Compound, Space group, System, Theory, Remark, Result
(101) surface of α-cristobalite SiO2 with 4.9 Q³ silanols/nm², -, "band of the O-H stretch of weakly hydrogen-bonded OH bonded to Si (the higher in wavenumber of 2 such; 2 modes per cell) at the reacting site before the step O-H* + HfCp(NMe2)3 → O-Hf(NMe2)3* + CpH, supercell cross-section 1.6 nm²", rev-vdW-DF2, such values missed their lab check in r2SCAN+rVV10, intensity-weighted harmonic frequency ΣI_iω_i/ΣI_i 3622 cm⁻¹
the reaction CH3CH2OH* → CH3CHOH* + H* on Mo(110) precovered with 1.7 C6H6 per nm², -, 1.75 nm² cell, harmonic transition-state theory on RPBE//rev-vdW-DF2, -, base-10 logarithm of the per-site reverse rate constant in s⁻¹ at 300 °C and unit coverages 5.1
otherwise H-covered Ge(001)-2×1, -, "reaction SiHCl3(g) → SiHCl2* + Cl* (dissociative adsorption; SiHCl2 goes to the Ge atom and Cl to the Ga atom) at the two atoms of one dimer (bare Ge and bare Ga), 2.56 nm² cell", transition-state theory on RPBE//r²SCAN+rVV10, r2SCAN+rVV10 missed its lab check on barriers, log10 of the gas-surface reaction rate in s⁻¹ per free site at a reactant gas pressure of 1 Torr and 300 °C -6.6; log10 of the gas-surface reaction rate in s⁻¹ per free site at a reactant gas pressure of 1 Torr and 400 °C -5.4; log10 of the gas-surface reaction rate in s⁻¹ per free site at a reactant gas pressure of 1 Torr and 500 °C -4.5
"HfO2(001) (monoclinic, fluorinated, bridging F: 7.6 nm⁻²)", -, "S atom (bonded to 2 H, and to Hf of the surface; donating an H bond to O) of intact adsorbed H2S, adsorbed at an areal density of 0.95/nm²", r²SCAN ΔSCF on r²SCAN+rVV10 geometries, "not checked against measurements; one of several forms of this termination; the surface is metastable, as it has a lower form", "EB(S 2p3/2) − EB(S 2p3/2 of S bonded to 2 H in gas-phase H2S) -0.34 eV; ΔBE_initial(S 2p3/2) vs. S bonded to 2 H in H2S(g) 1.42 eV; electronic relaxation part of the sulfur 2p3/2 XPS shift, referenced to S attached to 2 H in H2S vapour -1.76 eV"
amorphous Ga-Zn oxide (Ga:Zn = 5:1), -, "O atom (bonded to 3 Ga and 1 Zn; 2.95 Å from the defect) at an O vacancy holding one H (charge -1; as H on metal; the missing O was bonded to 3 Ga; nearest metals Ga at 1.9 Å, Ga at 2.0 Å, Ga at 2.5 Å, Ga at 2.9 Å and Zn at 3.0 Å)", r2SCAN, "not checked against measurements; a learned potential made the glass; metals trap two of the electrons; includes a lasting rearrangement of the glass; without the cell's charged background, about 0.2 eV higher per unit of positive charge; with the core hole its sign may differ", initial-state contribution to the O 1s binding energy shift from the average over O atoms in the defect-free film 0.93 eV; change in the atom's initial-state O 1s binding energy on introducing the defect 0.19 eV
HfO2 in the polar orthorhombic (Pca2₁) phase with anion-site N (3.12%) and compensating vacancies on 1.56% of the O sites, -, "(111)-oriented film under -2% in-plane biaxial strain, Hf32O61N2 cell, homogeneous polarization reversal in which the polar layers become spacers and the spacers become polar", HSE06 on r²SCAN+rVV10 geometries, not checked against measurements, energy barrier for polarization reversal 65.8 meV per formula unit
"Ge(100)-(2×1), with one H on each dimer atom, after adsorbing 6.3 O per nm²", -, 1.28 nm² cell, HSE06//r²SCAN+rVV10, "a rebuilt layer, which a real surface needn't reach; r2SCAN+rVV10 missed its lab check on level shifts", Ev of the slab's upper half relative to E_vac -5.60 eV; LUMO level of the upper half of the slab relative to vacuum -3.97 eV
hydroxylated anatase TiO2(001) at a terminal OH coverage of 4.7 nm⁻², -, "surface O atom (bonded to H and Ti, and to Ti of the adsorbate; donating an H bond to O; 0.2 Å below the adsorbate-free surface's top heavy atom) beside the adsorbed product of the step O-H* + TiF4 → O-TiF3* + HF, adsorbed at an areal density of 0.78/nm²", r²SCAN ΔSCF on r²SCAN+rVV10 geometries, "its lab check passed, but had no case like this; the real surface's full reconstruction is left out; the product may have lower forms", binding energy Eb of the oxygen 1s level with respect to the vacuum level of the surface without adsorbates (calibrated to one measured line) 536.88 eV; O 1s chemical shift referenced to the substrate's own O 1s line 1.23 eV; initial-state O 1s chemical shift referenced to the substrate signal 0.07 eV; ΔBE_final(O 1s) vs. substrate peak 1.16 eV
bare Ag(111), -, "ordered monolayer of the alcohol C12H26O (R-OH → RO* + ½ H2, R = dodecyl), 3.97 molecules per nm², 2 per cell", rev-vdW-DF2, not checked against measurements, "ΔE_rxn per molecule (vs uncoated surface + gas, negative if favourable) -0.71 eV; reaction energy per unit area relative to the uncoated surface and gas-phase molecules (negative = favorable) -2.8 eV/nm²; bare-surface work function Φ0 4.80 eV"
amorphous In2O3, -, "In atom (neighbours O at 2.10, 2.11 and 2.19 Å; H at 1.87 and 1.91 Å; nearest metal In at 3.16 Å; 1.87 Å from the defect) at an O vacancy holding two H (charge 0; as two H on metals; the missing O was bonded to 4 In; nearest metals In at 2.1 Å, In at 2.2 Å, In at 2.4 Å, In at 2.9 Å and In at 3.9 Å)", r2SCAN, not checked against measurements; a learned potential made the glass; with the core hole its sign may differ, initial-state contribution to the In 1s binding energy shift from the average over In atoms in the defect-free film 0.57 eV; change in the atom's initial-state In 1s binding energy on introducing the defect 0.21 eV
zinc blende GaN with Zn on 37.5% of the cation sites and Mo on 12.5% of the cation sites, -, "stress-free, one quasi-random Ga24Zn18Mo6N48 cell", r2SCAN, "not checked against measurements; a structure wasn't relaxed in its final electronic state; a structure has almost no gap, so the k-mesh may be too coarse; sensitive to the k-mesh or electronic state", energy above the wurtzite phase -42.7 meV per formula unit
an interstitial N2 molecule in amorphous In-Ga-Zn oxide (In:Ga:Zn = 1:3:2), -, -, r2SCAN, a learned potential made the glass; not checked against measurements; a lower hop is often missed; one hop doesn't show how mobile it is, σ of the lowest single-hop migration energy Em of N2 over void-adjacent sites (q = 0) 0.90 eV
SiH3(NMe2) adsorbed on β-Si3N4(10-10) with 4.5 NH2 and 4.5 NH per nm², -, molecularly adsorbed at 0.76 per nm², r²SCAN+rVV10, -, Bader net charge on the adsorbed molecule or its fragments 0.00 e; adsorption-induced vacuum level shift -0.09 eV
H-doped stepped Ir(211) (one dopant atom on the Ir site 4.6 Å below the surface), -, "H against the vacancy wall, formation of the vacancy counted", BEEF-vdW on rescaled rev-vdW-DF2 geometries, the same calculation in rev-vdW-DF2 missed its lab check on pure metals, "defect formation energy of substitutional H at Ir site, referenced to gaseous ½ H2 and elemental solid Ir 2.12 eV"
beta-Ga2O3, "C2/m, no. 12", "defect pair of a H interstitial defect and Fe at the Ga position, charge 0, spin 2, on the Ga site with 6 O at a mean 2.00 Å, about C1 symmetry, nucleus: O with 1 H at 0.99 Å, 2 Ga at 1.90 to 2.07 Å and 1 Fe at 2.30 Å, 2.3 Å from the atom with the most spin", PBEsol on HSE06 geometries, -, ¹⁷O isotropic hyperfine coupling constant -11.7 MHz; anisotropic ¹⁷O hyperfine coupling constant b (A∥ = a + 2b) -1.67 MHz; oxygen-17 quadrupole coupling constant (QCC) 5.03 MHz; Voronoi spin population of the atom 0.034 electrons
Si-I, -, "defect pair of a Co interstitial defect and a substitutional Zn atom, charge -1, spin 1, about C3v symmetry, nucleus: Si with 4 Si at 2.34 to 2.39 Å and 1 Co at 2.48 Å, 2.48 Å from the atom with the most spin, mean of 3 alike", PBEsol on HSE06 geometries, -, Voronoi spin population of the atom 0.015 electrons
Hf on Si's site near the interface of monoclinic HfO2(001) on amorphous SiO2, -, "distance to interface 2 = 2.6 Å, in a-SiO2, O coordination number 4", r2SCAN, one site in one model; shallow levels aren't counted; includes a wider rearrangement of the stack; its depth differs with its charge, stable charge state (EF at VBM of monoclinic HfO2) 2 e; stable charge with the Fermi level at the CBM of monoclinic HfO2 0.00 e
amorphous indium-gallium oxide (1:5 In:Ga), -, "O atom (bonded to 1 In and 2 Ga; 3.50 Å from the defect) at interstitial H (charge -1; as a hydroxyl; nearest metals Ga at 2.2 Å, Ga at 2.4 Å, In at 2.7 Å, In at 3.0 Å and Ga at 3.2 Å)", r2SCAN, "such values missed their lab check; a learned potential made the glass; metals trap two of the electrons, and in HSE06 such forms are almost never as stable as charge +1; includes a lasting rearrangement of the glass", ¹⁷O quadrupole coupling C_Q (eQV_zz/h) 4.10 MHz; asymmetry parameter η of the electric field gradient tensor 0.69
bare Al(111), -, "ordered monolayer of the thiol C11H25NS (R-SH → RS* + ½ H2, R = 11-aminoundecyl), 4.15 molecules per nm², 2 per cell", rev-vdW-DF2, -, "gauche defect count of the molecular tails 0 per cell; number of adsorbate–surface bonds averaged over the molecules 2 per molecule; avg. bond length, adsorbate S to substrate Al 2.46 angstrom"
alpha-Al2O3, R-3c, "Ag on Al's site, charge -1, spin 1/2, about C1 symmetry, nucleus: O with 3 Al at 1.79 to 1.91 Å and 1 Ag at 2.08 Å, 2.08 Å from the atom with the most spin", DD-PBE0 on HSE06 geometries, -, ¹⁷O isotropic hyperfine coupling constant -22.5 MHz; anisotropic ¹⁷O hyperfine coupling constant b (A∥ = a + 2b) -11.1 MHz; oxygen-17 quadrupole coupling constant (QCC) 1.89 MHz; Voronoi spin population of the atom 0.057 electrons
a-InGaZnO (In:Ga:Zn = 5:1:3), -, "O atom (bonded to 4 In; to 4 In and 1 Zn without the defect; 3.47 Å from the defect) at an O vacancy holding two H (charge 0; as two H on metals; the missing O was bonded to 2 In and 2 Zn; nearest metals In at 2.1 Å, Zn at 2.3 Å, In at 2.4 Å, Zn at 2.6 Å and Zn at 3.7 Å)", HSE06 on r²SCAN geometries, such values missed their lab check; a learned potential made the glass, ¹⁷O quadrupole coupling C_Q (eQV_zz/h) 2.67 MHz
elementary step Si3H8* → SiH3SiH2SiH2* + H* on the Ni/Si-terminated NiSi(111) surface precovered by 1.9 acac nm⁻², -, "1.54 nm² cell, acac: acetylacetonate", harmonic transition-state theory on rev-vdW-DF2, this method missed its lab check on clean surfaces' barriers; an adsorbed state may be short-lived, log10 of the forward rate coefficient in s⁻¹ at 200 °C 9.7; log10 of the forward rate coefficient in s⁻¹ at 300 °C 10.2; log10 of the forward rate coefficient in s⁻¹ at 400 °C 10.5
gaseous TeCl(NHtBu), -, name: (tert-butylamido)chlorotellurium, binary-encounter-Bethe (BEB) theory on G0W0 levels//ωB97X-D3(BJ), not checked against measurements, total electron-impact ionization cross section at 70 eV 23.1 Å²; total electron-impact ionization cross section at 100 eV 22.0 Å²; total electron-impact ionization cross section at 200 eV 16.9 Å²; total electron-impact ionization cross section at 500 eV 9.67 Å²; total electron-impact ionization cross section at 1000 eV 5.80 Å²
a-HfO2/a-InGaZn4O7 stack, -, "O atom (bonded to 1 H at 0.99 Å, 1 Zn at 2.05 Å and 1 In at 2.15 Å; bonded to the added H; 3.4 Å into the amorphous InGaZn4O7 from the interface) at an O vacancy with added NH (charge +6; 1.6 Å into the amorphous InGaZn4O7 from the interface) in a stack", r²SCAN ΔSCF on HSE06 geometries, atoms' shifts narrowly missed their lab check; one small model of the interface; includes a wider rearrangement of the stack; an unsure alignment; atoms move off their sites; the passivant doesn't stay bonded at the defect, "O 1s core-electron binding energy shift (ΔCEBE), zeroed at the interior average of the amorphous InGaZn4O7 film without the defect 1.12 eV"